First-principles data

DFT (PBEsol) gives Mn5Os (Cmmm) (remark: doubtful) a magnetization M of 0.13 μB per atom.